First-principles data

compound, space group, theory, remark, ΔH_mix relative to Nb4N5 (I4/m) and Nb4C5 (I4/m) [meV atom⁻¹]
Nb4CN4, I4/m, DFT-r2SCAN, doubtful: it includes the strain energy of another functional's geometry, -14.48